Neutral Pd on the Mg site in Mg<sub>2</sub>Pd<sub>5</sub>Au<sub>5</sub> (C2/m) (supercell size: 36 atoms) was studied in HSE, where its density of states within about 0.4 eV of the Fermi level equals 0.263 states/eV per atom.
Within HSE, Ru<sub>20</sub>CuRh<sub>11</sub>Pt<sub>8</sub> (P3m1) is found to have a density of states within about 0.4 eV of the Fermi level of 0.892 states/eV per atom.
LaAl<sub>4</sub> (I4/mmm) was studied in HSE, where its density of states within about 0.4 eV of the Fermi level equals 0.409 states/eV per atom.
Within LDA, Co<sub>4</sub>Al<sub>5</sub>Si (P-1) is found to have a density of states within about 0.4 eV of the Fermi level of 0.576 states/eV per atom.
Within PBEsol+U, Cl incorporated on the O sublattice in fluorite uranium dioxide (1 in every 16 substituted) (remark: doubtful: the cells may be in different spin or electronic states, so their differences needn't come from the stated change) is found to have a density of states within about 0.4 eV of the Fermi level of 0.210 states/eV per atom.
ZrIr<sub>2</sub>Pd (P4/mmm) was studied in r2SCAN-L, where its density of states within about 0.4 eV of the Fermi level equals 0.710 states/eV per atom.
Within r²SCAN, Fe incorporated on the Cu sublattice (next to 7 Cu, 2 Ni and 3 Zn) in NiCu<sub>7</sub>Zn<sub>4</sub> (P-1) (1 in every 14 substituted) is found to have a density of states within about 0.4 eV of the Fermi level of 0.345 states/eV per atom, a spin polarisation near the Fermi level of -16.06 %, a net spin moment of the cell of 3.608 μB and a largest spin moment on one atom of 3.059 μB.
Within r²SCAN, As incorporated on the Si sublattice in YRh<sub>4</sub>Si<sub>2</sub> (P4<sub>2</sub>/mnm) (1 in every 8 substituted) is found to have a density of states within about 0.4 eV of the Fermi level of 0.590 states/eV per atom.